Computed values

orthorhombic AgCuSe (Cmcm, orthorhombic) by r2SCAN → elastic stiffness C11 103 GPa, elastic stiffness C12 60.6 GPa, elastic stiffness C13 21.1 GPa, elastic stiffness C22 99.1 GPa, elastic stiffness C23 21.3 GPa, elastic stiffness C33 44.8 GPa
monoclinic Se₂SnTeY₄ (P2/m, monoclinic) by r2SCAN+rVV10 → elastic stiffness C44 60.0 GPa, elastic stiffness C55 60.3 GPa, elastic stiffness C66 45.3 GPa, elastic stiffness C15 -23.3 GPa, elastic stiffness C25 23.5 GPa, elastic stiffness C35 2.6 GPa
orthorhombic NaSi₆ (Cmcm, orthorhombic) by r2SCAN → elastic stiffness C11 104 GPa, elastic stiffness C12 76.9 GPa, elastic stiffness C13 70.7 GPa, elastic stiffness C22 162 GPa, elastic stiffness C23 25.9 GPa, elastic stiffness C33 129 GPa
Ba2Pt6GaGe (R-3m) by r2SCAN → elastic stiffness C11 181 GPa, elastic stiffness C12 94.7 GPa, elastic stiffness C13 79.4 GPa, elastic stiffness C33 156 GPa, elastic stiffness C44 17.2 GPa, elastic stiffness C14 -9.7 GPa
sulfoapatite Ba₁₀O₂₄P₆S by r2SCAN → elastic stiffness C11 101 GPa, elastic stiffness C12 43.8 GPa, elastic stiffness C13 46.9 GPa, elastic stiffness C33 116 GPa, elastic stiffness C44 30.8 GPa, elastic stiffness C14 -2.3 GPa
tetragonal Ga₂NiRh₄Y (P4/mmm, tetragonal) by r2SCAN → elastic stiffness C11 284 GPa, elastic stiffness C12 115 GPa, elastic stiffness C13 141 GPa, elastic stiffness C33 253 GPa, elastic stiffness C44 66.9 GPa, elastic stiffness C66 76.6 GPa
Zr3PtAl3 (Cmcm) by r2SCAN → elastic stiffness C44 86.7 GPa, elastic stiffness C55 107 GPa, elastic stiffness C66 73.8 GPa
triclinic C₁₄H₈N₂O₆U (P1̄, triclinic) by r2SCAN+rVV10 → elastic stiffness C44 41.2 GPa, elastic stiffness C55 30.7 GPa, elastic stiffness C66 19.0 GPa, elastic stiffness C14 20.9 GPa, elastic stiffness C15 -19.2 GPa, elastic stiffness C16 -16.1 GPa
DyOsB4 (Pbam) by r2SCAN → elastic stiffness C11 525 GPa, elastic stiffness C12 112 GPa, elastic stiffness C13 120 GPa, elastic stiffness C22 523 GPa, elastic stiffness C23 121 GPa, elastic stiffness C33 478 GPa
orthorhombic CrInO₄ (Cmcm, orthorhombic) by r2SCAN+U → elastic stiffness C11 191 GPa, elastic stiffness C12 66.8 GPa, elastic stiffness C13 67.6 GPa, elastic stiffness C22 84.8 GPa, elastic stiffness C23 52.0 GPa, elastic stiffness C33 152 GPa
tetragonal GdOs₂Si₂ (I4/mmm, tetragonal) by r2SCAN → elastic stiffness C11 290 GPa, elastic stiffness C12 106 GPa, elastic stiffness C13 124 GPa, elastic stiffness C33 251 GPa, elastic stiffness C44 91.9 GPa, elastic stiffness C66 119 GPa
triclinic Fe₁₃Ge₂ (P1̄, triclinic) by r2SCAN → elastic stiffness C24 -17.4 GPa, elastic stiffness C25 7.7 GPa, elastic stiffness C26 32.8 GPa, elastic stiffness C34 5.4 GPa, elastic stiffness C35 -38.9 GPa, elastic stiffness C36 -0.4 GPa
hexagonal In₄Y₅ (P6₃/mcm, hexagonal) by r2SCAN → elastic stiffness C11 112 GPa, elastic stiffness C12 50.3 GPa, elastic stiffness C13 28.1 GPa, elastic stiffness C33 96.2 GPa, elastic stiffness C44 35.0 GPa
orthorhombic Cu₂O₃Sr (Cmmm, orthorhombic) by r2SCAN → elastic stiffness C44 18.5 GPa, elastic stiffness C55 33.0 GPa, elastic stiffness C66 105 GPa
rhombohedral CaF₆Ge (R3̄, rhombohedral) by r2SCAN → elastic stiffness C11 31.8 GPa, elastic stiffness C12 -13.8 GPa, elastic stiffness C13 13.1 GPa, elastic stiffness C33 51.4 GPa, elastic stiffness C44 35.2 GPa, elastic stiffness C14 -17.8 GPa
hexagonal La₂Mg₆Sc (P6/mmm, hexagonal) by r2SCAN → elastic stiffness C11 83.6 GPa, elastic stiffness C12 21.1 GPa, elastic stiffness C13 17.7 GPa, elastic stiffness C33 65.7 GPa, elastic stiffness C44 18.1 GPa
monoclinic PtRh₆W (C2/m, monoclinic) by r2SCAN → elastic stiffness C44 179 GPa, elastic stiffness C55 137 GPa, elastic stiffness C66 190 GPa, elastic stiffness C15 -30.1 GPa, elastic stiffness C25 -0.5 GPa, elastic stiffness C35 29.3 GPa
monoclinic GaO₂PS₂ (C2, monoclinic) by r2SCAN → elastic stiffness C46 -0.6 GPa
Y2Rh4AlGe3 (P-4m2) by r2SCAN → elastic stiffness C11 174 GPa, elastic stiffness C12 142 GPa, elastic stiffness C13 133 GPa, elastic stiffness C33 190 GPa, elastic stiffness C44 44.8 GPa, elastic stiffness C66 53.2 GPa
orthorhombic Ni₂Rh (Cmcm, orthorhombic) by r2SCAN → elastic stiffness C44 142 GPa, elastic stiffness C55 151 GPa, elastic stiffness C66 139 GPa
monoclinic BaCu₂Mg₂ (C2/m, monoclinic) by r2SCAN → elastic stiffness C44 26.8 GPa, elastic stiffness C55 16.0 GPa, elastic stiffness C66 17.0 GPa, elastic stiffness C15 -5.4 GPa, elastic stiffness C25 -1.3 GPa, elastic stiffness C35 -2.3 GPa
monoclinic AlLaMgPt (C2/m, monoclinic) by r2SCAN → elastic stiffness C44 58.5 GPa, elastic stiffness C55 33.9 GPa, elastic stiffness C66 20.8 GPa, elastic stiffness C15 -6.1 GPa, elastic stiffness C25 5.1 GPa, elastic stiffness C35 -3.7 GPa
monoclinic O₅Pb₂S (C2/m, monoclinic) by r2SCAN → elastic stiffness C46 7.0 GPa
orthorhombic ordered Ba₀.₅Sr₁.₅Sn (Pmc2₁, orthorhombic) by r2SCAN → elastic stiffness C11 49.6 GPa, elastic stiffness C12 21.5 GPa, elastic stiffness C13 16.2 GPa, elastic stiffness C22 48.3 GPa, elastic stiffness C23 15.6 GPa, elastic stiffness C33 37.2 GPa
orthorhombic Mn₄TaTi₃ (Pmmm, orthorhombic) by r2SCAN → elastic stiffness C11 273 GPa, elastic stiffness C12 59.8 GPa, elastic stiffness C13 65.1 GPa, elastic stiffness C22 240 GPa, elastic stiffness C23 115 GPa, elastic stiffness C33 244 GPa
orthorhombic GeNi₅P₂ (Immm, orthorhombic) by r2SCAN → elastic stiffness C11 240 GPa, elastic stiffness C12 151 GPa, elastic stiffness C13 139 GPa, elastic stiffness C22 234 GPa, elastic stiffness C23 140 GPa, elastic stiffness C33 285 GPa
YCu3Al2 (Cmmm) by r2SCAN → elastic stiffness C44 83.3 GPa, elastic stiffness C55 70.7 GPa, elastic stiffness C66 63.8 GPa
CuCo2S4 (Fd-3m) by r2SCAN → elastic stiffness C11 195 GPa, elastic stiffness C12 88.0 GPa, elastic stiffness C44 43.3 GPa
rhombohedral O₃SnZr (R3̄, rhombohedral) by r2SCAN+rVV10 → elastic stiffness C11 165 GPa, elastic stiffness C12 55.8 GPa, elastic stiffness C13 12.9 GPa, elastic stiffness C33 24.2 GPa, elastic stiffness C44 9.3 GPa, elastic stiffness C14 1.0 GPa
tetragonal AuFe₂Pt₃ (P4/mmm, tetragonal) by r2SCAN → elastic stiffness C11 305 GPa, elastic stiffness C12 129 GPa, elastic stiffness C13 177 GPa, elastic stiffness C33 263 GPa, elastic stiffness C44 59.5 GPa, elastic stiffness C66 37.1 GPa
monoclinic CuMg₅O₆ (C2/m, monoclinic) by r2SCAN → elastic stiffness C46 -22.4 GPa
Y2Cu3Ga2 (C2/m) by r2SCAN → elastic stiffness C11 148 GPa, elastic stiffness C12 68.9 GPa, elastic stiffness C13 46.8 GPa, elastic stiffness C22 152 GPa, elastic stiffness C23 62.2 GPa, elastic stiffness C33 166 GPa